Computed values

[DFT-PBEsol] Mo2AsB in P-6m2 (remark: without LO-TO splitting): highest zone-center phonon = 616 cm-1
[DFT-PBEsol] TiHfCN in P3m1: lowest optical phonon at the zone centre (negative if imaginary) = 196.8 cm⁻¹, resistivity from phonons at 300 K (in the basal plane) = 43.58 μΩ cm, resistivity from phonons at 300 K (along c) = 22.28 μΩ cm, electron-phonon coupling constant λ = 0.650, electrons' mean free path at 300 K = 4.440 nm